beta-Ga$_2$O$_3$ (C2/m) containing 3.2×10²¹ lanthanum atoms per cubic centimeter in place of 8.33% of its gallium atoms, dopants: neutral and periodic, site neighbors: 6 O, lattice: undoped r2SCAN, SOC: off by HSE06 on r2SCAN geometries (remark: not checked against measurements) => calculated mean energy of the in-gap impurity band above the valence band maximum 0.12 eV, calculated bottom of the impurity band in the band gap, measured from the valence band maximum 0.07 eV, calculated E$_{top}$ − E$_{VBM}$ for the impurity band in the gap 0.17 eV, in-gap impurity band filling 100 %, percentage lanthanum character of the dopant-induced band in the gap 7 %, fraction of the in-gap impurity band localized on the nearest neighbors of La 53 %
Pca2₁ ZrO$_2$:N (3.12% anion-site substitution, 1.56% of O sites vacant for charge compensation), film orientation: (111), biaxial strain: +2%, cell: Zr$_{32}$O$_{61}$N$_2$ by r2SCAN+rVV10 => mass density 5.858 g/cm^3, effective infrared-active mode frequency 286 cm⁻¹
non-crystalline SiO$_2$, reaction Si-O + HF → Si-F + H-O of one molecule with one Si-O bond, initial structure without the molecule, one site selected for a low TS, d(Si–O) = 1.62 Å, ∠Si–O–Si = 128°, neighbors: 4 O (attacked Si), 2 Si (leaving O) by r2SCAN+rVV10 (remark: a learned potential made the glass) => Bader atomic charge Q of the attacked silicon centre 3.26 e, Bader charge q(O) of the leaving atom -1.62 e
P substituting for Si at the (103)[010] symmetric tilt grain boundary in C11b MoSi2, most stable site, one solute atom per 0.99 nm² by r²SCAN => closest P-Mo separation at the solute atom 2.53 angstrom, closest P-Si separation at the solute atom 2.62 angstrom, QTAIM charge of the P solute -0.79 e, V$_{Vor}$(P solute) 13.6 Å³
TaN (P$\bar{6}$2m), structure optimized with r2SCAN by PBEsol + Boltzmann transport with a constant mean free path (remark: not checked against measurements) => transverse Lorentz-force magnetoresistance Δρ/ρ (mean over three axes, B × MFP = 100 T nm) 0.36 %, transverse Lorentz-force magnetoresistance Δρ/ρ (mean over three axes, B × MFP = 1000 T nm) 23 %, longitudinal orbital magnetoresistance Δρ/ρ at Bℓ = 100 T nm, averaged over three axes 0.035 %, longitudinal orbital magnetoresistance Δρ/ρ at Bℓ = 1000 T nm, averaged over three axes 1.5 %
Zr (P6$_3$/mmc), migration of the H interstitial, slowest diffusion direction, almost isotropic, tunneling neglected by RPBE + harmonic transition-state theory on rescaled r2SCAN geometries and vibrations (remark: the same calculation in r2SCAN missed its lab check on activation energies) => log10 diffusivity (m²/s, T = 100 °C) -11.7, log10 diffusivity (m²/s, T = 400 °C) -9.3, log10 diffusivity (m²/s, T = 800 °C) -8.2, activation energy for diffusion from the Arrhenius slope at 400 °C 0.40 eV, log₁₀ of the diffusivity prefactor in m²/s at 400 °C -6.2
gas-phase dissociative electron attachment e⁻ + Ti(C5Me5)(OMe)2 → Ti(OMe)2 + C5Me5⁻ by ωB97M-V//ωB97X-D3(BJ) (remark: not checked against measurements) => thermodynamic energy threshold E$_{thr}$ at 0 K 2.63 eV
amorphous Si3N4 with 4.3 NH2 and 4.3 NH per nm², reaction N-H* + Ru(dmpd)2 → N-Ru(dmpd)* + Hdmpd (Ru(dmpd)2 = bis(2,4-dimethylpentadienyl)ruthenium) at a full inhibitor layer of acetylacetone (enol) (bound by Hacac + NH2* → C5H7O2* + NH3; 3.4 per nm²), less one molecule per cell,, 1.16 nm² cell, gas at 10 Pa by transition-state theory on r2SCAN+rVV10 (remark: not checked against measurements; a higher saddle may lie on the way; its edge-sharing tetrahedra may be unusually reactive; one patch of a glass that a learned potential made; the slab has a lower form; with estimated vibrations) => log10 of the net rate per site in s⁻¹ at 150 °C, ignoring competing reactions -24.6, log10 of the net rate per site in s⁻¹ at 250 °C, ignoring competing reactions -20.1, log10 of the net rate per site in s⁻¹ at 350 °C, ignoring competing reactions -17.0
interstitial hydrogen in amorphous indium tin zinc oxide (In:Sn:Zn = 3:1:2), structure 1, 145 atoms per cell, E$_F$ = E$_C$, μ = ½E(H$_2$) by HSE (remark: a learned potential made the glass; not checked against measurements; includes a lasting rearrangement of the glass) => energy of formation at the most favourable site as a hydroxyl group with two neighbouring trapped electrons (charge -1) -0.04 eV
W (Im$\bar{3}$m), isolated [111] nanowire with a diameter of 1.19 nm, made, 19-atom repeat unit by r²SCAN (remark: not checked against measurements) => E − E$_{bulk}$ per atom at 0 K 1.266 eV per atom, excess energy normalized by the nominal surface area at 0 K 3.77 J/m^2
4H-SiC, Co replacing C (Co$_\text{C}$), 4H, C k site, +1 charge state, off-center Co, resembling a vacancy–interstitial pair by r²SCAN => Co–Si distance (4th nearest Si among the neighbors of Co and of its original site) 2.99 angstrom, k$_{stretch}$(Co–Si) for the 4th closest Si to Co among those adjacent to it or to its initial site -3.2 eV/Å²
iodine adatom on the silicon-terminated NbSi$_2$(10$\bar{1}$2) surface by detailed balance with unit sticking on RPBE//rev-vdW-DF2 (remark: the same calculation in rev-vdW-DF2 missed its lab check on binding energies) => base-10 logarithm of the desorption rate constant in s⁻¹ at 200 °C -9.5, base-10 logarithm of the desorption rate constant in s⁻¹ at 300 °C -5.4, base-10 logarithm of the desorption rate constant in s⁻¹ at 400 °C -2.5
wurtzite GaN containing 8.33 at.% scandium relative to total cations, (0001) growth plane, +1% biaxial strain, disorder represented by a single quasi-random Ga$_{44}$Sc$_4$N$_{48}$ supercell by LDA (remark: not checked against measurements) => c-axis longitudinal acoustic velocity with piezoelectric stiffening 7.67 km s⁻¹
hexagonal La2O3 (P-3m1), vacancy of La next to a vacancy of O, in its lowest form at each charge by HSE (remark: the supercell may bias an open shell's anisotropy; not checked against measurements) => ΔE^f (q = -2, E$_F$ = E$_v$, hydrostatic, ΔV/V$_0$ = -1.5%) 80 meV, ΔE^f (q = -2, E$_F$ = E$_v$, hydrostatic, ΔV/V$_0$ = +1.5%) -109 meV, formation energy at -2% (001) biaxial strain relative to the unstrained crystal, charge state -2, Fermi level at the valence band maximum -8 meV, formation energy at +2% (001) biaxial strain relative to the unstrained crystal, charge state -2, Fermi level at the valence band maximum -399 meV, formation enthalpy change of the defect in charge state -2 with uniaxial loading along [100] to -1% strain, preferred orientation, Fermi energy at the valence-band edge -77 meV, formation enthalpy change of the defect in charge state -2 with uniaxial loading along [100] to +1% strain, preferred orientation, Fermi energy at the valence-band edge -61 meV
lithium- and gallium-codoped wurtzite ZnO, with 8.33% and 8.33% of cation sites occupied, respectively, 0 GPa, Zn$_{40}$Li$_4$Ga$_4$O$_{48}$ quasirandom supercell, single configuration by r2SCAN+rVV10 (remark: this method missed its lab check) => ε$_∞$,⊥ 4.20, high-frequency relative permittivity ε$_∞$ along c 4.26
the gas-phase dissociative ionization e⁻ + WO2I → WOI⁺ + O + 2 e⁻ by ωB97M-V//ωB97X-D3(BJ) (remark: not checked against measurements) => thermodynamic energy threshold E$_{thr}$ at 0 K 15.21 eV